r²SCAN predicts that a self-trapped hole (STH) in Pr₂(HPO₃)₃·H₂O in P2₁/c has a self-trapping energy E_ST of 0.99 eV, a level position above the VBM of 3.22 eV, a lattice deformation energy of 2.23 eV and a barrier height for site-to-site hopping of 0.91 eV. r²SCAN predicts that a self-trapped electron in Ca3In2Si3O12 in Ia-3d (remark: no self-trapped carrier was found) has a self-trapping energy E_ST of 0.00 eV.